formula  system  functional  remark  result
silicon (100) surface in the 2×1 reconstruction with one bromine atom at each end of every dimer  etch step (*Si)2(*SiBr)SiBr + MeOH(g) → (*Si)2(*SiBr)Si(OCH3) + HBr(g) (MeOH replacing Br), cell area 1.18 nm²  transition-state theory on rev-vdW-DF2//r²SCAN+rVV10  r2SCAN+rVV10 missed its lab check on barriers; this method's largest rise lies between other states  log10(r/s⁻¹) for barrier crossing per vacant site from the gas at 1 Torr and 25 °C -10.1; log10(r/s⁻¹) for barrier crossing per vacant site from the gas at 1 Torr and 250 °C -5.5; log10(r/s⁻¹) for barrier crossing per vacant site from the gas at 1 Torr and 600 °C -3.0; log10 k (k in s⁻¹, reaction from the adsorbed state, 25 °C) -3.5; log10 k (k in s⁻¹, reaction from the adsorbed state, 250 °C) 2.1
monoclinic hafnium(IV) oxide  complex formed by S incorporated on the O sublattice and S incorporated on the O sublattice (SO–SO), global-minimum configuration found for each charge state  DFT-HSE06  the supercell may bias an open shell's anisotropy; not checked against measurements  ΔE^f (q = -1, EF = Ev, hydrostatic, ΔV/V0 = -1.5%) 217 meV; ΔE^f (q = -1, EF = Ev, hydrostatic, ΔV/V0 = +1.5%) -219 meV; E_form(ε_biax = -2%) − E_form(ε_biax = 0), (001) plane, q = -1, EF = EV 1140 meV; E_form(ε_biax = +2%) − E_form(ε_biax = 0), (001) plane, q = -1, EF = EV -1044 meV; formation energy change ΔE_form at the VBM for defect charge -1 (uniaxial stress ∥ [100], -1% strain) 106 meV; formation energy change ΔE_form at the VBM for defect charge -1 (uniaxial stress ∥ [100], +1% strain) -117 meV
the reaction MoOCl4* → MoCl4* + O* on Mo(321) precovered with 5.4 Al per nm²  1.11 nm² cell  harmonic transition-state theory on rev-vdW-DF2  this method missed its lab check on clean surfaces' barriers; an adsorbed state may be short-lived; it may split as it lands; may be too fast, as any rise to the separated fragments isn't counted  log10(kf/s⁻¹) at 200 °C 7.8; log10(kf/s⁻¹) at 300 °C 8.6; log10(kf/s⁻¹) at 400 °C 9.2
(2×1)-reconstructed Ge(100) surface with one Ge–OH and one Ge–H per dimer, all Ge–OH on the same side of the row  N atom (in N2, which has no bond to the surface; bonded to N; accepting an H bond from O; one of 2 alike) of reacted N2O (split into N2 (with no bond to the surface) and O (on Ge)), adsorbed at an areal density of 0.78/nm²  r²SCAN on r²SCAN+rVV10 geometries  other products may be lower  ground-state Bader charge of N 0.07 e
InAlP2 (P-4m2) with 6.25% of the P sites occupied by C (1.4×10²¹ cm⁻³)  non-SOC calculation, ordered alloy host at its undoped r2SCAN lattice constants, periodic neutral impurity array  LAK on r²SCAN geometries  the same calculation in HSE06 missed its lab check  conductivity effective mass along c for the undoped host with rigid bands at the same hole concentration 0.758 m_0; hole optical effective mass perpendicular to c from the rigid bands of the pristine host at equal carrier density 0.720 m_0
reaction Co(acac)3(g) + 2 SiH3N(CH3)2(g) → CoSi2(s) + 9/5 CH2CCCCH2(g) + 2 CH3NCH2(g) + 6 CO(g) + 109/10 H2(g)  acac: acetylacetonate  ωB97M(2) with measured sublimation enthalpies and rev-vdW-DF2's formation energy of the solid  the same calculation in ωB97M-V missed its lab check  heat of reaction at 298 K (ΔH) 15.68 eV
hafnon (hafnium(IV) silicate)  complex formed by P incorporated on the Si sublattice and Ti incorporated on the Hf sublattice (PSi–TiHf), charge -3, spin 1, about C1 symmetry, nucleus: Ti with 7 O at 2.10 to 2.44 Å, part of the defect and with the most spin  DFT-HSE06  -  net spin within the atom's Voronoi cell 1.723 electrons; local s-channel spin population (PAW-sphere projection) 0.009 electrons; p-projected spin magnetization within the atom's PAW sphere 0.009 electrons; d-orbital spin population in the atom's PAW sphere 1.643 electrons
rock salt-type GaN:Li,Ti (2.08% Li, 4.17% Ti, relative to all cations)  no applied stress, one SQS realization with cell contents Ga45Ti2LiN48  HSE06 on r²SCAN+rVV10 geometries  the same calculation in r2SCAN+rVV10 missed its lab check  ΔE vs. wurtzite (B4) 846.5 meV per formula unit